Calculated properties

AgVNO5 (No. 2)
functional: r²SCAN+U+rVV10
formation energy per atom: -1.2 eV/atom

SrFe2OS2 (No. 59)
functional: HSE06 hybrid DFT
calculated energy band gap: 2.5 eV

Ti4MnInGa2 (No. 47)
functional: r2SCAN meta-GGA
formation energy per atom: -0.3 eV/atom

NiPt2CuGe4 (No. 10)
functional: r²SCAN+rVV10
formation energy per atom: -0.3 eV/atom

LiBe2AlO4 (R-3m)
functional: AFQMC on cohesion (against r²SCAN)
change in cohesive energy on going from DFT to auxiliary-field QMC: -0.03 eV/atom

AlC (No. 156)
functional: r²SCAN+rVV10
magnetic moment per atom: 0.0 μ_B/atom

SrRh2Se4 (No. 174)
functional: r2SCAN meta-GGA
formation energy per atom: -0.9 eV/atom

Ca2RuO5 (I4/mmm)
functional: r2SCAN meta-GGA
formation energy per atom: -2.0 eV/atom

gamma-SeO2 (Pmc21)
functional: r²SCAN+rVV10
calculated lowest direct bandgap: 4.24 eV

MgCoTe3 (P4/mmm)
functional: r²SCAN+rVV10
volume per atom: 23 A^3/atom

BaLaCoRuO6 (R3)
functional: r²SCAN+U
theoretical density: 6.94 g cm⁻³
energy relative to the most stable decomposition products: 24 meV per atom

NiInGe (No. 64)
functional: r2SCAN meta-GGA
formation energy per atom: -0.2 eV/atom

TiIn2C (P3m1)
functional: r2SCAN meta-GGA
formation energy per atom: -0.1 eV/atom

IrV2O6 (Cmmm)
functional: r2SCAN meta-GGA
incompressibility: 256 GPa

Mo2SiO5 (No. 189)
functional: r2SCAN meta-GGA
maximum atomic magnetic moment μ_max: 0.76 μ_B
net magnetization: 0.00 T
min(E_non-FM) − EFM: -15 meV per magnetic atom

PbHfO4 (No. 13)
functional: HSE06 hybrid DFT
calculated lowest direct bandgap: 3.27 eV
calculated electronic band gap Eg with SOC included: 3.19 eV

CsClO4 (caesium perchlorate) (No. 141)
functional: r2SCAN meta-GGA
modulus of rigidity: 8 GPa
tensile modulus: 20 GPa

Ni2ZrO4 (No. 123)
functional: r²SCAN+U
formation energy per atom: -2.0 eV/atom

MgZn2GaN3 (No. 160)
functional: r2SCAN meta-GGA
theoretical density: 5.69 g cm⁻³
energy relative to the most stable decomposition products: 67 meV per atom
E_coh: 3.50 eV/atom

RbInO2 (I-42d)
functional: r²SCAN+rVV10
relative energy of the α-NaFeO2-type phase: -84 meV per atom

Hf3Co4Al (No. 123)
functional: r2SCAN meta-GGA
magnetic moment per atom: 0.4 μ_B/atom

K2CoO3 (No. 11)
functional: r2SCAN meta-GGA
theoretical density: 2.98 g cm⁻³
energy relative to the most stable decomposition products: 19 meV per atom
E_coh: 3.97 eV/atom

NiCo3Te8 (P-3m1)
functional: r2SCAN meta-GGA
magnetic moment per atom: 0.0 μ_B/atom

Sb2SeBr (0001) surface (No. 166)
functional: r²SCAN+D4
ionisation energy: 4.7 eV